Q: What does PBEsol ΔSCF on r2SCAN geometries give for a pair made of substitutional Mg on the Zn site and substitutional Sn on the Zn site (MgZn–SnZn) in wurtzite zinc oxide (charge +2, atom: Mg with 4 O at 1.93 to 2.03 Å, part of the defect) (remark: such values missed their lab check, which had only other elements; the frozen core may make Mg's shifts 10 to 20% too large)?
A: The Mg 2p core-level binding energy shift relative to substitutional Mg on the Zn site in charge state 0 is 0.98 eV.

Task: estimate the r2SCAN result for a pair made of substitutional C on the Si site and substitutional O on the N site (CSi–ON) in beta-silicon nitride (charge state -2, C1 symmetry).
Answer: average O–Si bond length over 2 bonds to the defect O 1.615 Å, average C–N bond length over 2 bonds to the defect C 1.463 Å and net μ_spin 1 Bohr magnetons

Q: What does PBEsol ΔSCF on r2SCAN+rVV10 geometries give for an F atom (bonded to C of the surface) of reacted ClF3 (split into ClF (with no bond to the surface), CH3F (with CH3 from the slab, with no bond to the surface) and F (on Si)) on am-SiO₂ with a surface concentration of 4.1 Si-CH₃ moieties per nm² (adsorbate coverage of 0.69 per nm²) (remark: its lab check passed, but had no case like this; one small patch, and a learned potential made the glass; other products may be lower)?
A: The F 1s core ionization energy (relative to the vacuum level of the surface with no adsorbate, calibrated using one experimental peak) is 691.22 eV.

Task: estimate the rev-vdW-DF2 on r2SCAN+rVV10 geometries result for one Xe atom in borophosphosilicate glass (BPSG) with 3 B and 2 P atoms per 14 Si atoms (Si₂₈B₆P₄O₇₅ cell) (min.-energy site, 1 cell, d(center–nearest atom) = 2.97 Å in pristine glass, min. contact d(Xe···O) = 3.24 Å) (remark: not checked against measurements; the glass is a bond-switching model).
Answer: solution energy (relative to the free gas, negative if bound) -0.22 eV

Q: What does r2SCAN+rVV10 give for the reaction H* + H* → H2(g) (recombinative desorption; both atoms leave one Ge atom) with both atoms from the first of two neighbouring top atoms that aren't dimerised (GeH-H and GeH-H) on H-covered Si(001)-2×1, with its top three layers of Ge (2.36 nm² simulation cell)?
A: The zero-point correction to the activation barrier is -0.12 eV and the zero-point vibrational energy (ZPVE) correction to the reaction energy for forming the separated products is -0.13 eV.

Q: What does HSE06 give for H-substituted O site in an a-Al₂O₃ stack with Mo(110) electrodes on both sides and 6.2 more O per square nanometre (within the amorphous Al₂O₃ layer, d = 9.1 Å from the electrode's outermost plane, interface 1, 3 Al neighbours, 8.9×10¹³ cm^-2) (remark: one site in one model; includes a wider rearrangement of the stack; a lone defect's would differ; not checked against measurements)?
A: The E_f at the electrode's EF (H₂ and O₂ molecule references) is 5.93 eV.

Q: What does r2SCAN give for a freestanding 0.21 nm (0001) film of hexagonal vanadium disilicide (VSi₂) (P6₂22) (1 ML, T = 300 K, I ∥ [101̄0]) (remark: not checked against measurements; magnetic here, unlike the bulk, perhaps spuriously)?
A: The ballistic electrical conductance per unit transverse length is 3.85 G₀/nm, the Sharvin conductance per unit cross section GSh/A is 1.42 ×10¹⁵ S/m², the ratio of ballistic conductance per cross-sectional area to that of the bulk is 3.53, the σ/σ_bulk in the constant relaxation time approximation with τ = τ_bulk is 13.4 and the percentage of ballistic conductance carried by majority-spin electrons is 40 %.

Q: What does ωB97M-V/SMD//B3LYP-D4 give for the aqueous cleavage of the Si-N bond of Si(NH2)2F-NHSiH3 (a cluster model of silicon nitride) by acid hydrolysis with H3O⁺ (3 further explicit waters, etchant at 1 mol/L, associative path) (remark: this method missed its lab check; probably overstates the barrier, as another protonated group would leave first; ωB97M-V's Si-N barriers are far below those from measured etch rates)?
A: The Gibbs free energy of activation ΔG‡ at 25 °C for the greatest climb from the reactants or any previously reached minimum is 34.2 kJ mol⁻¹ and the log10 of the reaction rate per bond in 1/s from the Eyring equation at 25 °C with 1 M etchant is 6.8.

Task: estimate the HSE06 + Boltzmann transport with a constant relaxation time result for hexagonal Ni₆MgGe₆ (P6/mmm) (r2SCAN-relaxed structure) (remark: the same calculation in r2SCAN missed its lab check on Hall coefficients for a constant mean free path; so anisotropic that a polycrystal's value can lie far from the mean).
Answer: normal Hall coefficient at 295 K (low field along a, negative for n-type conduction) -0.953 ×10⁻¹⁰ m³/C, low-field ordinary Hall coeff. (295 K, B ∥ c, n-type negative) -4.87 ×10⁻¹⁰ m³/C and ordinary Hall effect (OHE) coefficient averaged over orientations at 295 K (weak field, negative for electrons) -2.26 ×10⁻¹⁰ m³/C

Q: What does HISS give for F_O in a-InGaZnO₄ (cooling rate 270 K/ps) (Fermi level at Ec, reference states 1/2 F₂ and 1/2 O₂, first shell of the O site before defect formation: Ga 1.88 Å, In 2.08 Å, Zn 2.28 Å, In 2.36 Å) (remark: a learned potential made the glass; not checked against measurements; one site in one model)?
A: The energy of formation for charge state +1 is -0.47 eV.

Task: estimate the r2SCAN result for vacancy-mediated migration of W in tetragonal dititanium nitride (Ti₂N) (P4₂/mnm) (on the Ti sublattice, in a pair with one Ti vacancy) (remark: this method missed its lab check).
Answer: extrinsic diffusion activation energy (fixed vacancy concentration) 3.38 eV

Task: estimate the LAK on r2SCAN geometries result for an O atom (bonded to 2 In, 1 Ga and 1 Zn; 2.73 Å from the defect) at an O vacancy holding one H (charge +1; as H on metal; the missing O was bonded to 2 In and 2 Ga; nearest metals In at 2.0 Å, Ga at 2.3 Å, In at 2.3 Å, Ga at 2.4 Å and In at 2.9 Å) in amorphous indium gallium zinc oxide with an atomic ratio of In:Ga:Zn = 3:2:1 (remark: such values missed their lab check; a learned potential made the glass).
Answer: C_Q(¹⁷O) -4.13 MHz

Task: estimate the LAK on r2SCAN geometries result for Te-doped InAs (F-43m, 6.6×10²⁰ cm⁻³, 3.7% of As sites substituted) (periodic dopant array, charge state q = 0, cell fixed to the undoped r2SCAN+rVV10 lattice, no SOC) (remark: the same calculation in HSE06 missed its lab check).
Answer: increase in the optical gap ΔEg,opt (undoped host, rigid bands, equal electron density) 1.333 eV, m*_opt (undoped host, rigid bands, same electron concentration) 0.253 m_0 and bare plasma frequency ωp of the pristine host under rigid-band n-type doping to the same carrier density 1.89 eV

Q: What does HSE06 ΔSCF on r2SCAN+rVV10 geometries give for a Cl atom (in Cl3Hf; bonded to Hf; one of 3 alike) of the adsorbed product of the step Si-H* + HfCl4 → Si-HfCl3* + HCl on H/Si(100)-(2×1) (1 ML, one H per dimer atom) (adsorbate coverage of 0.85 per nm²) (remark: not checked against measurements; the product may have lower forms; less sure, as electrons probably drifted into a level that the hole pulls down)?
A: The ΔBE(Cl 2p3/2) vs. Cl bonded to Hf in HfCl₄(g) is -1.69 eV.

Task: estimate the HSE06 on r2SCAN geometries result for an O atom (bonded to 2 In and 1 Zn; 3.50 Å from the defect) at an O vacancy (charge 0; the missing O was bonded to 1 In and 3 Zn; nearest metals Zn at 1.5 Å, Zn at 1.6 Å, In at 2.0 Å, Zn at 3.1 Å and Ga at 3.6 Å) in amorphous indium gallium zinc oxide with an atomic ratio of In:Ga:Zn = 2:1:2 (remark: such values missed their lab check; a learned potential made the glass; the sign means little, as η is near 1).
Answer: C_Q(¹⁷O) -6.31 MHz

Q: What does ωB97M-V//ωB97X-D3(BJ) give for dissociative electron attachment to gas-phase BH₂Br yielding Br⁻ and BH₂ (remark: not checked against measurements)?
A: The reaction threshold energy from thermochemistry at 0 K is 1.31 eV.